LiRuAl2 [Fm-3m] by GGA-PBEsol -> logarithmic average phonon frequency ω_log 18.8 meV, clean-limit London penetration depth 36 nm, ξ0 (clean limit) 3061 nm, λep⟨(ħω)²⟩ 242 meV²
phenakite-type Be2GeO4 by r²SCAN -> formation energy per atom -2.49 eV atom⁻¹